Within r²SCAN, RbSc2Br7 [Cmmm] is found to have a computed band gap of 2.2 eV.
SnGe3Si8 [P3m1] was studied in r2SCAN+SOC (remark: doubtful: it includes the strain energy of another functional's geometry), where its enthalpy of formation equals 0.1 eV/atom.
Within PET-MAD-S 1.6 (machine-learned potential), Hg2Zn3S2Te3 [R3m] (remark: without LO-TO splitting) is found to have a maximum zone-center phonon frequency (no LO-TO splitting) of 304 cm-1.
Within r²SCAN, PdCu2 [I4/mmm] is found to have a phonon-limited in-plane resistivity ρab at room temperature of 2.253 μΩ-cm, a c-axis electron-phonon resistivity at room temperature of 1.845 μΩ-cm, a λe-ph of 0.100 and an electron mean free path at room temperature of 50.52 nm.
Within OFR2, NbVSi [P4/nmm] is found to have an atomic volume of 14 Å³ per atom.
Within r2SCAN+D3(BJ), LaAl2B2 [P-3m1] is found to have an enthalpy of formation of -0.2 eV/atom.
Within r2SCAN+SOC, Mo2ZrCN2 [I4/mmm] is found to have a mean density of states in a window of roughly ±0.4 eV centred on EF of 0.485 states/eV per atom.
MoRu4Co [R3] was studied in r²SCAN, where its lowest zone-center optical phonon frequency (negative if imaginary) equals 146.7 cm-1.
ordered Sn0.25Si0.625Ge0.125 [Pm] was studied in r²SCAN, where its average distance from Ge to its 4 nearest neighbors equals 2.473 Å and its average distance from Si to its 4 nearest neighbors equals 2.456 Å.
Within evGW@r2SCAN, B3P2Sb [P3m1] is found to have a computed band gap of 0.6 eV.
Within GGA-PBEsol, In2Al2N3As [Pmm2] is found to have an enthalpy of formation of -0.4 eV/atom.
LiLuC2O6 [R-3] was studied in rMS-RPBEl, where its enthalpy of formation equals -2.0 eV/atom.